DFT results

| Crystal | Symmetry | System | Method | Remark | Result |
|---|---|---|---|---|---|
| intermetallic Sc₃Ni₂Ga | P4/mmm, No. 123 | - | LDA | doubtful: it includes the strain energy of another functional's geometry | E_f -0.55 eV atom⁻¹ |
| Na2SrSnI6 | R3 | neutral Sr vacancy, 40-atom cell | AM05 | - | cell spin magnetic moment 2 μ_B; maximum local spin moment 0.122 μ_B |
| In2Se3S2 | Cm | - | SevenNet-l3i5+D3(BJ) (machine-learned potential) | doubtful: the cell and its end members may not have kept one structure | E_mix (ref. In₂Se₅ and In₂S₅, both C2/m) 26.31 meV per atom |
| Ba2AuS2Cl | C2/m | - | GW (G0W0 from PBE) | doubtful: the cells may differ in a second way, such as a distortion that only some of them made, so their differences needn't come from the stated change | theoretical band-gap energy 3.67 eV |
| NiAs-type TiSe | P63/mmc | Mn substituting for Ti, 1 in 18 | r²SCAN | - | a-axis lattice constant 3.574 Å; c-axis length 6.560 Å; average distance from the impurity site to the 6 nearest atoms 2.646 Å; volumetric strain based on volume per atom 5.776 % |
| intermetallic MnAu₂Ag(1 0 0) slab | I4̄m2, No. 119 | thickness t = 8.0 Å | PBEsol | - | work function φ 4.62 eV |
| intermetallic Pd₄In₃Al | P4/mmm, No. 123 | substitutional Cd on the In site (next to 1 Al, 5 In and 8 Pd), sublattice concentration 1/12 | PET-OMAD-S (machine-learned potential) | - | ΔE_sub 0.02 eV |
| YNi4Zn8 | C2/m | neutral Zn-on-Ni antisite, 26-atom cell, from the pure elements | HSE06 | doubtful: it includes the strain energy of another functional's geometry | formation enthalpy 0.29 eV |
| GaIn₃P₂Sb₂ | R3m, No. 160 | neutral Ga-on-In antisite defect (next to 4 P), 32-atom cell, μ_i = μ_i(pure element) | r²SCAN | - | formation enthalpy 0.16 eV |
| MnZnGa2 | P4/mmm | Al substituting for Zn, 1 in 8 | HSE06 | doubtful | ΔE_sub -0.02 eV |
| intermetallic Pd₅Zn(101̄0) slab | P6̄2m, No. 189 | thickness t = 16.3 Å | r2SCAN+D3(BJ) | - | density of electronic states g(E) within roughly 0.2 eV on either side of the Fermi level 1.436 states/eV per atom |
| As₅In₇Sb₂ | C2/m, No. 12 | substitutional Sn on the Sb site, sublattice concentration 1/4 | PBEsol | - | density of electronic states g(E) within roughly 0.4 eV on either side of the Fermi level 0.501 states/eV per atom |
| intermetallic Ti₅AlPb₂ | I4/mcm, No. 140 | - | r²SCAN | - | E_f -0.24 eV atom⁻¹ |
| Sr2Rh3PdGe4 | P-4m2 | neutral Ge vacancy (site 1 of 3), 30-atom cell | HSE06 | - | density of electronic states g(E) within roughly 0.4 eV on either side of the Fermi level 0.497 states/eV per atom |
| intermetallic Mg₃AgCu₂ | P4/mmm, No. 123 | neutral Cu vacancy, calculated in a cell of 24 atoms | PBEsol | - | density of electronic states g(E) within roughly 0.4 eV on either side of the Fermi level 0.324 states/eV per atom |
| HfTi4C5 | R-3m | W substituting for Hf, 1 in 4 | r²SCAN | - | a-axis lattice constant 3.101 Å; c-axis length 37.80 Å; average distance from the impurity site to the 6 nearest atoms 2.183 Å; volumetric strain based on volume per atom -1.207 % |